- GeSn6C (P3m1), +2.4% (0001) biaxial strain: AM05 DOS near E_F (about ±0.2 eV) 0.326 states/eV per atom
- SnGa2Sr3Si (Imm2): r2SCAN+SOC DOS near E_F (about ±0.2 eV) 0.276 states/eV per atom
- Ag2Sc3In (P4/mmm): DFT-HSE06 DOS near E_F (about ±0.2 eV) 0.497 states/eV per atom
- Ag2NiAl3 (P4/mmm), on the lattice of Rh2NiAl3: optB88-vdW DOS near E_F (about ±0.2 eV) 0.176 states/eV per atom